Task: estimate the HSE06 result for a Si•(O₂Si) dangling bond near the Si(110)/SiO2 boundary (1.4 Å into the amorphous SiO2 from interface 1, total charge 0, reaction: Si-H + HCl → Si-Cl + H2) (remark: one path at one site in one model; the products have a lower arrangement; not checked against measurements).
Answer: reverse activation energy 1.61 eV and ΔE_rxn -0.27 eV

Q: What does r2SCAN give for an O atom (bonded to 2 In and 2 Ga at 1.90 to 2.33 Å) in non-crystalline In-Ga oxide of metal composition In:Ga = 2:1 (defect-free, quenched sample 8) (remark: such values missed their lab check; a learned potential made the glass)?
A: The ¹⁷O quadrupolar coupling constant C_Q is -1.95 MHz and the asymmetry parameter η of the electric field gradient tensor is 0.44.